DFT results

According to PET-MAD-S 1.6 (machine-learned potential), InMgPt₂ (space group P4/mmm) has a volume of 16.7 A^3/atom.
According to DFT-LDA, Pb2O3 (space group P21/c) (+2% uniaxial strain along [100]) has a calculated E_g of 1.04 eV.